First-principles data

r2SCAN with HSE06 band edges run on Pt₃In contact to AlGaN₂ (0001̄) (remark: this method failed its lab check) finished: Schottky barrier to the conduction band = 2.91 eV, Schottky barrier to the valence band = 1.27 eV
r2SCAN+rVV10 run on Fm-3m NiSi2(110) on Im-3m Ra(110) finished: work of separation W_sep = 1.69 J/m^2, minimum distance across the interface d_min = 3.01 Å, Φ(NiSi₂) − Φ(Ra) = 2.21 eV
dielectric-dependent PBE0 run on amorphous Zr0.8Sm0.2O1.38N0.35 on 4H-SiC (remark: a learned potential made the glass; 4f levels left out) finished: calculated Eg (insulator) = 4.186 eV
r2SCAN+rVV10 with HSE06 band edges run on rhombohedral LaCuO₂ (112̄0) deposited on hexagonal cadmium sulfide (101̄0) finished: Ev(LaCuO₂) - Ev(CdS) = -0.03 eV, Ec(LaCuO₂) - Ec(CdS) = 1.60 eV
r2SCAN+rVV10 run on Pmmn Cu3Ge(001) on C2/c MgGeO3(110) (remark: this method failed a lab check: work of separation) finished: work of separation W_sep = 0.84 J/m^2
HSE06 with spin–orbit coupling run on interface of germanium with Si₀.₇₁₈₇₅Ge₀.₂₁₈₇₅Sn₀.₀₆₂₅, strained to Si₀.₂₅Ge₀.₇₅ (001) finished: Ec(Si₀.₇₁₈₇₅Ge₀.₂₁₈₇₅Sn₀.₀₆₂₅) - Ec(Ge) = -0.406 eV, Ev(Ge) - Ev(Si₀.₇₁₈₇₅Ge₀.₂₁₈₇₅Sn₀.₀₆₂₅) = 0.495 eV, calculated band gap of Ge = 0.704 eV, calculated band gap of Si₀.₇₁₈₇₅Ge₀.₂₁₈₇₅Sn₀.₀₆₂₅ = 0.793 eV
r2SCAN with HSE06 band edges run on tantalum disilicide contact to silicon (001) (remark: this method failed its lab check) finished: Schottky barrier to the conduction band = 0.57 eV, Schottky barrier to the valence band = 0.55 eV; vs experimental value: TaSi2 on Si: Schottky barrier for electrons = 0.58 eV ((100) face, n-type, polycrystalline contact, I-V), Schottky barrier for holes = 0.52 eV (p-type)
r2SCAN+rVV10 with HSE06 band edges run on rhombohedral KPrTe₂ (101̄4) deposited on orthorhombic calcium scandate (001) (remark: 4f levels left out) finished: Ev(KPrTe₂) - Ev(CaSc₂O₄) = 3.18 eV, Ec(KPrTe₂) - Ec(CaSc₂O₄) = -0.42 eV
r2SCAN+rVV10 run on hexagonal cobalt (101̄1) on a chalcopyrite silver aluminum telluride (110) substrate (remark: this method failed a lab check: work of separation) finished: work of separation W_sep = 1.65 J/m^2
hybrid DFT (HSE06) run on Be in place of In at the interface of Au(001) on InP(001), 1.43×10¹⁴ per cm² (remark: an idealized interface; the same calculation in r2SCAN failed its lab check on Si and Ge) finished: n-type SBH = 0.97 eV, hole barrier height = 0.38 eV
r2SCAN+rVV10 with HSE06 band edges run on cubic indium antimonide (100) deposited on orthorhombic Te₂SO₇ (010) finished: Ev(InSb) - Ev(Te₂SO₇) = 2.48 eV, Ec(InSb) - Ec(Te₂SO₇) = -2.26 eV
r2SCAN+rVV10 run on orthorhombic dicobalt silicide (100) on a tetragonal diiron boride (001) substrate finished: minimum distance across the interface d_min = 2.01 Å
r2SCAN+rVV10 run on chromium (110) coating on rock salt-structured hafnium carbide (110) finished: metal–substrate distance = 1.58 Å
a dielectric-dependent hybrid with spin–orbit coupling run on interface of Ba₀.₅Sr₀.₅Sn₀.₂₅Ti₀.₇₅O₃ with Pb₀.₅Ca₀.₅SnO₃, strained to Ba₀.₅Sr₀.₅Sn₀.₂₅Ti₀.₇₅O₃ (001) (remark: this method failed a lab check: barrier for electrons) finished: Ec(Ca₀.₅Pb₀.₅SnO₃) - Ec(Ba₀.₅Sr₀.₅Sn₀.₂₅Ti₀.₇₅O₃) = 0.567 eV
DFT (r2SCAN) run on Zr3Al on amorphous HfSiO4 (remark: a learned potential made the glass; this method failed a lab check: effective work function on HfO₂) finished: EWF = 3.893 eV
r2SCAN+rVV10 run on tantalum (110) coating on B-terminated aluminium diboride-structured zirconium diboride (0001) finished: metal–substrate distance = 1.68 Å
dielectric-dependent PBE0 run on silicon channel with a Si₀.₁Hf₀.₉O₂ dielectric (remark: a learned potential made the glass; this method failed its lab check) finished: calculated Eg (insulator) = 6.479 eV
r2SCAN+rVV10 with HSE06 band edges run on rhombohedral Bi₄Se₃ (0001)/tetragonal barium triselenide (101) Schottky contact (remark: this method failed a lab check: a barrier's change between two metals on one substrate) finished: Schottky barrier to the conduction band = 0.86 eV, Schottky barrier to the valence band = 0.99 eV
r2SCAN+rVV10 with HSE06 band edges run on cubic vanadium nitride (100)/orthorhombic osmium diphosphide (101) Schottky contact (remark: this method failed a lab check: a barrier's change between two metals on one substrate) finished: Schottky barrier to the conduction band = 0.97 eV, Schottky barrier to the valence band = 0.41 eV
r2SCAN with HSE06 band edges run on iron germanide contact to germanium (001) finished: Schottky barrier to the conduction band = 0.58 eV, Schottky barrier to the valence band = 0.07 eV
r2SCAN+rVV10 run on α-Pa (101) on an α-Bi₂Ti₄O₁₁ (100) substrate (remark: this method failed a lab check: work of separation) finished: work of separation W_sep = 2.75 J/m^2
r2SCAN+rVV10 run on P63/mmc Ti2AlC(0001) on P-4m2 InGaP2(112) [zincblende (110)] (remark: this method failed a lab check: work of separation) finished: work of separation W_sep = 3.29 J/m^2
r2SCAN+rVV10 run on hexagonal Zr₅Si₃ (101̄0) on a cubic sodium bromide (100) substrate (remark: this method failed a lab check: work of separation) finished: work of separation W_sep = 0.63 J/m^2
r2SCAN+rVV10 run on Pna21 BiInO3(100) on P21/c Ca3WO6(010) finished: work of separation W_sep = 2.24 J/m^2, minimum distance across the interface d_min = 2.07 Å, interface dipole barrier = 0.49 eV
r2SCAN+rVV10 run on tetragonal Ag₂BaGeS₄ (110) on a rhombohedral alumina (0001) substrate finished: work of separation W_sep = 0.90 J/m^2, minimum distance across the interface d_min = 2.26 Å, interface dipole barrier = 1.06 eV
DFT (r2SCAN) run on CoGa3 on InGaAs2(110) finished: interface energy = 0.91 J/m^2
r2SCAN+rVV10 run on Fm-3m Pt(111) on P-3c1 Mg4Ta2O9(0001) (remark: this method failed a lab check: work of separation) finished: work of separation W_sep = 0.92 J/m^2
a dielectric-dependent hybrid with spin–orbit coupling run on Ba0.5Sr0.5HfO3/LaGa0.25Sc0.75O3 on Ba0.5Sr0.5HfO3(001) finished: Ev(Ba₀.₅Sr₀.₅HfO₃) - Ev(LaGa₀.₂₅Sc₀.₇₅O₃) = -0.470 eV, calculated band gap of Ba₀.₅Sr₀.₅HfO₃ = 6.000 eV, calculated band gap of LaGa₀.₂₅Sc₀.₇₅O₃ = 6.218 eV
DFT (r2SCAN) run on Ti-for-Ni substitution at the NiSi₂/Si interface, NiSi₂(001) ∥ Si(001), 0.84×10¹⁴ per cm² (remark: another sort of site lies lower; an idealized interface; this method failed its lab check) finished: segregation energy from bulk NiSi₂ = -0.03 eV, change in electron barrier height upon doping = 0.00 eV
r2SCAN+rVV10 run on niobium carbide (100)/1L-SnS finished: Wad (unrelaxed) = 0.767 J/m^2, interlayer spacing at the contact = 2.906 Å, contact work function = 3.722 eV, vacuum level (VL) shift due to the added sheet = 0.003 eV
hybrid DFT (HSE06) run on fluorine on an interstitial interface site of a NiGe(212) film on Ge(001), 1.55×10¹⁴ per cm² (remark: another sort of site lies lower; the contact is strongly strained; an idealized interface; the same calculation in r2SCAN failed its lab check) finished: ΔE (interstitial in Ge bulk minus main interface site) = 1.41 eV, energy of an interstitial at the interface relative to the main interface site = 0.00 eV, E(interstitial in NiGe bulk) − E(main interface site) = 2.62 eV
r2SCAN+rVV10 run on Cmcm Y3Ge4(001) on Fm-3m Xe(111) finished: minimum distance across the interface d_min = 3.45 Å, interface dipole barrier = 0.74 eV